First-principles data

When the gas-phase dissociation InMe(acac) → InMe + acac (acac: acetylacetonato) is calculated with ωB97M-V//ωB97X-D3(BJ) (remark: not checked against measurements), the bond strength (BDE, 0 K) is 2.38 eV. We ran ωB97M-V//ωB97X-D3(BJ) on the gas-phase dissociation ZnMe(OH) → Zn(OH) + CH3 (remark: not checked against measurements) and found that its bond strength (BDE, 0 K) is 3.27 eV. When the vapor-phase elimination of atomic Cl from WCl5(NH2) to give WCl4(NH2) is calculated with B2GP-PLYP-D3(BJ)//ωB97X-D3(BJ) (remark: not checked against measurements), the bond strength (BDE, 0 K) is 2.11 eV. We ran CCSD(T)//ωB97X-D3(BJ) on the vapor-phase elimination of atomic O from CoOBr2 to give CoBr2 (remark: not checked against measurements; some of this molecule's thresholds have a large triples correction) and found that its bond strength (BDE, 0 K) is 2.10 eV. We ran r2SCAN-D4//ωB97X-D3(BJ) on the gas-phase dissociation BCl3(PMe3) → BCl2(PMe3) + Cl (remark: not checked against measurements) and found that its bond strength (BDE, 0 K) is 4.49 eV. When bond scission in a free IrCl3(NH2) molecule to form IrCl3 and NH2 is calculated with CCSD(T)//ωB97X-D3(BJ) (remark: not checked against measurements), the bond strength (BDE, 0 K) is 2.65 eV. When the gas-phase dissociation FeF2(CO) → FeF2 + CO is calculated with B2GP-PLYP-D3(BJ)//ωB97X-D3(BJ) (remark: not checked against measurements), the bond strength (BDE, 0 K) is 0.42 eV. When the gas-phase dissociation InMe(OtBu) → InMe + OtBu is calculated with r2SCAN-D4//ωB97X-D3(BJ) (remark: not checked against measurements), the bond strength (BDE, 0 K) is 2.02 eV. When the gas-phase dissociation AlH2(vinyl) → AlH(vinyl) + H is calculated with r2SCAN-D4//ωB97X-D3(BJ) (remark: not checked against measurements), the bond strength (BDE, 0 K) is 3.45 eV. When the gas-phase dissociation ScH(NHMe)2 → ScH(NHMe) + NHMe is calculated with ωB97M-V//ωB97X-D3(BJ) (remark: not checked against measurements), the bond strength (BDE, 0 K) is 4.07 eV. We ran ωB97M-V//ωB97X-D3(BJ) on the gas-phase dissociation Cu(NMe2) → Cu + NMe2 (remark: not checked against measurements) and found that its bond strength (BDE, 0 K) is 1.86 eV. When the gas-phase dissociation SnMe(NMe2)2 → SnMe(NMe2) + NMe2 is calculated with r2SCAN-D4//ωB97X-D3(BJ) (remark: not checked against measurements), the bond strength (BDE, 0 K) is 1.02 eV. We ran PBE0-D3(BJ)//ωB97X-D3(BJ) on bond scission in a free GeF(NH2)3 molecule to form GeF(NH2)2 and NH2 (remark: not checked against measurements) and found that its bond strength (BDE, 0 K) is 3.66 eV. We ran PBE0-D3(BJ)//ωB97X-D3(BJ) on bond scission in a free Ru(PF3)4 molecule to form Ru(PF3)3 and PF3 (remark: not checked against measurements; a ground state's spin is unsure) and found that its bond strength (BDE, 0 K) is 1.93 eV. When the vapor-phase elimination of atomic I from MoOClI to give MoOCl is calculated with CCSD(T)//ωB97X-D3(BJ) (remark: not checked against measurements; some of this molecule's thresholds have a large triples correction), the bond strength (BDE, 0 K) is 3.03 eV. When the gas-phase dissociation Al(OMe)3 → Al(OMe)2 + OCH3 is calculated with ωB97M-V//ωB97X-D3(BJ) (remark: not checked against measurements), the bond strength (BDE, 0 K) is 4.93 eV. When the gas-phase dissociation CrO2Br2 → CrOBr2 + O is calculated with B2GP-PLYP-D3(BJ)//ωB97X-D3(BJ) (remark: not checked against measurements; the double hybrid and the other functionals disagree; spin-contaminated), the bond strength (BDE, 0 K) is 6.06 eV. We ran B2GP-PLYP-D3(BJ)//ωB97X-D3(BJ) on the gas-phase dissociation PCl2(NHMe) → PCl(NHMe) + Cl (remark: not checked against measurements) and found that its bond strength (BDE, 0 K) is 3.44 eV. We ran ωB97M-V//ωB97X-D3(BJ) on the vapor-phase elimination of atomic H from TaHF3 to give TaF3 (remark: not checked against measurements) and found that its bond strength (BDE, 0 K) is 2.56 eV. When the gas-phase dissociation Ta(NtBu)(NMe2) → Ta(NMe2) + NtBu is calculated with r2SCAN-D4//ωB97X-D3(BJ) (remark: not checked against measurements), the bond strength (BDE, 0 K) is 5.76 eV. When the vapor-phase elimination of atomic I from ZrClI to give ZrCl is calculated with r2SCAN-D4//ωB97X-D3(BJ) (remark: not checked against measurements; a ground state's spin is unsure), the bond strength (BDE, 0 K) is 3.83 eV. We ran ωB97M-V//ωB97X-D3(BJ) on the gas-phase dissociation PhOMe → OPh + CH3 (parent molecule: anisole) (remark: not checked against measurements) and found that its bond strength (BDE, 0 K) is 2.73 eV. We ran ωB97M-V//ωB97X-D3(BJ) on the gas-phase dissociation SiCl2(NMe2)2 → SiCl(NMe2)2 + Cl (remark: not checked against measurements) and found that its bond strength (BDE, 0 K) is 5.03 eV. When the vapor-phase elimination of atomic H from NH2OH to give HONH (parent molecule: hydroxylamine) is calculated with B2GP-PLYP-D3(BJ)//ωB97X-D3(BJ) (remark: not checked against measurements), the bond strength (BDE, 0 K) is 3.48 eV.